Calculated properties

HSE06 on r2SCAN geometries gives an O atom (bonded to 3 Ga and 1 Zn; 2.83 Å from the defect) at an O vacancy holding one H (charge -1; as H on metal; the missing O was bonded to 1 In, 1 Ga and 1 Zn; nearest metals Zn at 2.2 Å, Ga at 2.2 Å, In at 2.5 Å, Ga at 2.8 Å and Zn at 3.1 Å) in amorphous multicomponent oxide with In, Ga and Zn cations in a mole ratio of 1:4:1 (remark: such values missed their lab check; a learned potential made the glass; it may ionize in a larger cell; metals trap two of the electrons, and in HSE06 such forms are almost never as stable as charge +1; the sign means little, as η is near 1) a C_Q(¹⁷O) of 3.22 MHz. LAK on r2SCAN geometries predicts that an O atom (bonded to 4 In at 2.11 to 2.33 Å) in amorphous oxide of In and Zn in the atomic ratio 2:1 (defect-free, quenched sample 3) (remark: such values missed their lab check; a learned potential made the glass; the sign means little, as η is near 1) has a C_Q(¹⁷O) of -2.09 MHz. r2SCAN meta-GGA gives an O atom (bonded to 4 Ga; 3.78 Å from the defect) at an O vacancy with one H 2.4 Å away (charge -1; as H on metal; the missing O was bonded to 3 Ga; the metals nearest to the vacant site are Ga at 1.5 Å, Ga at 1.7 Å, Ga at 2.1 Å, Ga at 3.1 Å and Zn at 3.4 Å) in amorphous oxide of Ga and Zn in the atomic ratio 5:1 (remark: such values missed their lab check; a learned potential made the glass; metals trap two of the electrons) a C_Q(¹⁷O) of -1.52 MHz and a ηQ of 0.50. r2SCAN meta-GGA gives an O atom (bonded to 2 Ga and 1 Zn; to 3 Ga and 1 Zn without the defect; 1.86 Å from the defect) at an O vacancy (charge +2; the missing O was bonded to 2 Ga and 1 Zn; nearest metals Ga at 1.6 Å, Ga at 2.0 Å, Zn at 2.0 Å, Zn at 3.0 Å and Zn at 3.4 Å) in amorphous oxide of Ga and Zn in the atomic ratio 1:1 (remark: such values missed their lab check; a learned potential made the glass; includes a lasting rearrangement of the glass) a C_Q(¹⁷O) of 5.33 MHz and a ηQ of 0.44. LAK on r2SCAN geometries gives an O atom (bonded to 2 In and 2 Zn; 3.65 Å from the defect) at an O vacancy holding two H (charge +2; as one H on metal and a hydroxyl; the missing O was bonded to 2 In and 2 Zn; nearest metals In at 1.9 Å, Zn at 2.1 Å, Zn at 2.2 Å, In at 2.6 Å and Zn at 3.7 Å) in amorphous multicomponent oxide with In, Ga and Zn cations in a mole ratio of 5:1:3 (remark: such values missed their lab check; a learned potential made the glass) a C_Q(¹⁷O) of 2.23 MHz. r2SCAN meta-GGA gives an O atom (bonded to 3 In; 3.62 Å from the defect) at an O vacancy (charge 0; the missing O was bonded to 4 In; nearest metals In at 1.9 Å, In at 2.3 Å, In at 2.5 Å, In at 2.7 Å and Zn at 3.1 Å) in amorphous oxide of In and Zn in the atomic ratio 5:1 (remark: such values missed their lab check; a learned potential made the glass; it may ionize in a larger cell) a C_Q(¹⁷O) of 4.92 MHz and a ηQ of 0.72. r2SCAN with semicore states predicts that an O atom (bonded to 2 Ga and 1 Zn at 1.81 to 1.97 Å) in amorphous oxide of Ga and Zn in the atomic ratio 2:1 (defect-free, quenched sample 7) (remark: such values missed their lab check; a learned potential made the glass) has a C_Q(¹⁷O) of 5.81 MHz. HSE06 on r2SCAN geometries predicts that an O atom (bonded to 1 In, 1 Ga and 2 Zn; 3.13 Å from the defect) at an O vacancy holding two H (charge +2; as one H on metal and a hydroxyl; the missing O was bonded to 1 In and 2 Ga; nearest metals Ga at 1.8 Å, In at 2.2 Å, Ga at 2.5 Å, Ga at 3.4 Å and Ga at 3.8 Å) in amorphous multicomponent oxide with In, Ga and Zn cations in a mole ratio of 2:3:1 (remark: such values missed their lab check; a learned potential made the glass; the sign means little, as η is near 1) has a C_Q(¹⁷O) of 2.20 MHz. r2SCAN with semicore states predicts that an O atom (bonded to 3 In and 1 Ga at 2.04 to 2.32 Å) in amorphous oxide of In and Ga in the atomic ratio 2:1 (defect-free, quenched sample 6) (remark: such values missed their lab check; a learned potential made the glass) has a C_Q(¹⁷O) of -2.37 MHz. HSE06 on r2SCAN geometries gives an O atom (bonded to 3 In and 1 Ga; 2.75 Å from the defect) at interstitial H (charge +1; as a hydroxyl; nearest metals In at 2.5 Å, In at 2.6 Å, In at 2.6 Å, In at 2.7 Å and Ga at 2.8 Å) in amorphous In-Ga-Zn oxide (In:Ga:Zn = 4:1:1) (remark: such values missed their lab check; a learned potential made the glass) a C_Q(¹⁷O) of -2.33 MHz. r2SCAN meta-GGA gives an O atom (bonded to 3 In; to 4 In without the defect; 2.98 Å from the defect) at an O vacancy holding one H (charge -1; as H on metal; the missing O was bonded to 2 In and 2 Zn; nearest metals Zn at 1.7 Å, Zn at 2.0 Å, In at 2.1 Å, In at 2.1 Å and In at 3.1 Å) in amorphous multicomponent oxide with In, Ga and Zn cations in a mole ratio of 1:1:2 (remark: such values missed their lab check; a learned potential made the glass; it may ionize in a larger cell; metals trap two of the electrons, and in HSE06 such forms are almost never as stable as charge +1) a C_Q(¹⁷O) of 5.51 MHz and a ηQ of 0.55. HSE06 on r2SCAN geometries gives an O atom (bonded to 2 In and 1 Ga; to 2 In and 2 Ga without the defect; 3.73 Å from the defect) at interstitial H (charge -1; as a hydroxyl; nearest metals Ga at 2.3 Å, Ga at 2.5 Å, In at 2.6 Å, In at 3.1 Å and In at 3.2 Å) in amorphous In-Ga-Zn oxide (In:Ga:Zn = 3:2:1) (remark: such values missed their lab check; a learned potential made the glass; metals trap two of the electrons, and in HSE06 such forms are almost never as stable as charge +1; includes a lasting rearrangement of the glass) a C_Q(¹⁷O) of 2.03 MHz. r2SCAN with semicore states predicts that an O atom (bonded to 2 In and 1 Ga at 1.86 to 2.35 Å) in amorphous oxide of In and Ga in the atomic ratio 1:2 (defect-free, quenched sample 4) (remark: such values missed their lab check; a learned potential made the glass) has a C_Q(¹⁷O) of 4.20 MHz. HSE06 on r2SCAN geometries gives an O atom (bonded to 4 Zn; 3.26 Å from the defect) at an O vacancy holding one H (charge +1; as H on metal; the missing O was bonded to 4 Zn; nearest metals Zn at 1.9 Å, Zn at 2.0 Å, Zn at 2.1 Å, Zn at 3.1 Å and Zn at 3.1 Å) in amorphous oxide of In and Zn in the atomic ratio 1:5 (remark: such values missed their lab check; a learned potential made the glass) a C_Q(¹⁷O) of -1.37 MHz. HSE06 on r2SCAN geometries predicts that an O atom (bonded to 4 In; 2.93 Å from the defect) at an O vacancy with one H 2.1 Å away (charge -1; as H on metal; the missing O was bonded to 1 In and 3 Zn; the metals nearest to the vacant site are Zn at 1.6 Å, Zn at 1.9 Å, In at 2.0 Å, Zn at 2.7 Å and Zn at 3.3 Å) in amorphous In-Ga-Zn oxide (In:Ga:Zn = 3:1:1) (remark: such values missed their lab check; a learned potential made the glass; it may ionize in a larger cell; metals trap two of the electrons, and in HSE06 such forms are almost never as stable as charge +1) has a C_Q(¹⁷O) of 1.90 MHz. HSE06 on r2SCAN geometries predicts that an O atom (bonded to 2 In and 3 Zn; to 2 In and 2 Zn without the defect; 3.61 Å from the defect) at an O vacancy holding two H (charge 0; as two H on metals; the missing O was bonded to 1 In and 3 Zn; nearest metals Zn at 1.9 Å, Zn at 2.0 Å, In at 2.1 Å, Zn at 2.7 Å and Zn at 2.9 Å) in amorphous oxide of In and Zn in the atomic ratio 1:2 (remark: such values missed their lab check; a learned potential made the glass) has a C_Q(¹⁷O) of -2.25 MHz.